DFT results

crystal & symmetry & method & remark & highest-frequency Γ mode without LO–TO splitting [cm^-1] \\
\hline
V4CN3 & Pmm2 & MACE-MPA-0 (machine-learned potential) & without LO-TO splitting & 545 \\